Computed values

When the reaction O-H* + Hf(NO3)4 → O-Hf(NO3)3* + HNO3 on methylated amorphous SiO2 (a model of SiOCH), with 2.8 Si-CH3 and 1.4 OH per nm² (1.45 nm² cell, gas at 10 Pa) is calculated with transition-state theory on rev-vdW-DF2//r2SCAN+rVV10 (remark: this method missed its lab check on sticking probabilities; one patch of a glass that a learned potential made; other bonds change too; the product isn't quite the equation's; the saddle covers only an earlier part of the step; the slab may have a lower form), the log10 of the net rate per site in s⁻¹, ignoring competing reactions (150 °C) is 1.3, the log10 of the net rate per site in s⁻¹, ignoring competing reactions (250 °C) is 0.5, the log10 of the net rate per site in s⁻¹, ignoring competing reactions (350 °C) is 0.0 and the log10 of the net rate per site in s⁻¹, ignoring competing reactions (450 °C) is -0.4.
We ran transition-state theory on optB88-vdW//r2SCAN+rVV10 on the reaction Ta(NtBu)(NMe2)3 → TaC10H27N4* (in which the surface's N-Si bond parts; Ta(NtBu)(NMe2)3 = (tert-butylimido)tris(dimethylamido)tantalum) on a-Si3N4 slab terminated by NH2 (4.3 nm⁻²) and NH (4.3 nm⁻²) (1.16 nm² surface unit cell, gas-phase pressure of 10 Pa) (remark: r2SCAN+rVV10 missed its lab check on sticking probabilities; crowded by its periodic images; its edge-sharing tetrahedra may be unusually reactive; one patch of a glass that a learned potential made; other bonds change too; the product can fall back, so it assumes a further step that takes 1 s; the slab has a lower form; with estimated vibrations) and found that its log10 of the net rate per site in s⁻¹, ignoring competing reactions (150 °C) is -4.0, its log10 of the net rate per site in s⁻¹, ignoring competing reactions (250 °C) is -3.9, its log10 of the net rate per site in s⁻¹, ignoring competing reactions (350 °C) is -4.0 and its log10 of the net rate per site in s⁻¹, ignoring competing reactions (450 °C) is -5.1.
We ran transition-state theory on rev-vdW-DF2//r2SCAN+rVV10 on the reaction C2H5O* → C2H5* + O* at a full inhibitor layer of ethanol (bound by EtOH → C2H5O* + ½ H2; 4.7 per nm²) on clean (111) surface of copper (surface cell area 1.48 nm²) (remark: r2SCAN+rVV10 missed its lab check on layers' densities and losses; the product can fall back, so it assumes a further step that takes 1 s; the products may lie far above their lowest places; with estimated vibrations) and found that its log10 of the net rate per site in s⁻¹, ignoring competing reactions (150 °C) is -10.0, its log10 of the net rate per site in s⁻¹, ignoring competing reactions (250 °C) is -8.0, its log10 of the net rate per site in s⁻¹, ignoring competing reactions (350 °C) is -6.7 and its log10 of the net rate per site in s⁻¹, ignoring competing reactions (450 °C) is -5.7.
When the reaction O-H* + MoO2Cl2 → O-MoO2Cl* + HCl at a full inhibitor layer of acetylacetone (enol) (bound by Hacac + OH* → C5H7O2* + H2O; 3.6 per nm²), less one molecule per cell, on amorphous Al2O3 with 7.2 OH per nm² (1.11 nm² cell, gas at 10 Pa) is calculated with transition-state theory on HSE06-D3(BJ)//r2SCAN+rVV10 (remark: not checked against measurements; from a constrained structure, not a true saddle; one patch of a glass that a learned potential made; the slab has a lower form; the top may be a constrained point on the way into the layer; with estimated vibrations), the log10 of the net rate per site in s⁻¹, ignoring competing reactions (250 °C) is 0.4, the log10 of the net rate per site in s⁻¹, ignoring competing reactions (400 °C) is 0.2 and the log10 of the net rate per site in s⁻¹, ignoring competing reactions (550 °C) is 0.2.
We ran transition-state theory on optB88-vdW//r2SCAN+rVV10 on the reaction MoO2Cl2 → MoOCl2* + O* at a full inhibitor layer of methanethiol (bound by MeSH → CH3S* + ½ H2; 7.8 per nm²) on bare Mo(110) (1.54 nm² cell, gas at 10 Pa) (remark: not checked against measurements; from a constrained structure, not a true saddle; the adsorbed precursor is ionized, so this holds only at about one per cell; the product can fall back, so it assumes a further step that takes 1 s; the top may be a constrained point on the way into the layer; with estimated vibrations) and found that its log10 of the net rate per site in s⁻¹, ignoring competing reactions (250 °C) is -3.0, its log10 of the net rate per site in s⁻¹, ignoring competing reactions (400 °C) is -5.5 and its log10 of the net rate per site in s⁻¹, ignoring competing reactions (550 °C) is -7.1.
When the reaction Hf(OiPr)4 → Hf(OiPr)3* + OiPr* (Hf(OiPr)4 = tetraisopropoxohafnium) at a full inhibitor layer of bis(dimethylamino)dimethylsilane (bound by SiMe2(NMe2)2 → SiC4H12N* + C2H6N*; 1.3 per nm²) on clean (110) surface of tungsten (1.48 nm² surface unit cell, gas-phase pressure of 10 Pa) is calculated with transition-state theory on r2SCAN+rVV10 (remark: not checked against measurements; from a constrained structure, not a true saddle; the inhibitors move aside, over an unknown barrier; the product can fall back, so it assumes a further step that takes 1 s; with estimated vibrations), the log10 of the net rate per site in s⁻¹, ignoring competing reactions (150 °C) is -20.2, the log10 of the net rate per site in s⁻¹, ignoring competing reactions (250 °C) is -19.3 and the log10 of the net rate per site in s⁻¹, ignoring competing reactions (350 °C) is -19.2.
We ran transition-state theory on HSE06-D3(BJ)//r2SCAN+rVV10 on the reaction OH* + Hacac → acac* + H2O (Hacac = acetylacetone (enol)) on amorphous HfO2 with 6.7 OH per nm² (1.19 nm² cell, gas at 10 Pa) (remark: r2SCAN+rVV10 missed its lab check on sticking probabilities; one patch of a glass that a learned potential made) and found that its log10 of the net rate per site in s⁻¹, ignoring competing reactions (150 °C) is 4.4, its log10 of the net rate per site in s⁻¹, ignoring competing reactions (250 °C) is 4.4, its log10 of the net rate per site in s⁻¹, ignoring competing reactions (350 °C) is 4.3 and its log10 of the net rate per site in s⁻¹, ignoring competing reactions (450 °C) is 4.3.
When the reaction RuCpEt(CO)2 → C9H9O2Ru* + H* (by C-H scission; RuCpEt(CO)2 = dicarbonyl(cyclopentadienyl)(ethyl)ruthenium) on Cu2O(100) with 5.6 bridging OH per nm² (a model of copper's native oxide) (1.43 nm² cell, gas at 10 Pa) is calculated with transition-state theory on r2SCAN+rVV10 (remark: this method missed its lab check on sticking probabilities; a by-product's leaving isn't counted; the product can fall back, so it assumes a further step that takes 1 s; with estimated vibrations), the log10 of the net rate per site in s⁻¹, ignoring competing reactions (150 °C) is -8.0, the log10 of the net rate per site in s⁻¹, ignoring competing reactions (250 °C) is -6.8, the log10 of the net rate per site in s⁻¹, ignoring competing reactions (350 °C) is -7.3 and the log10 of the net rate per site in s⁻¹, ignoring competing reactions (450 °C) is -8.2.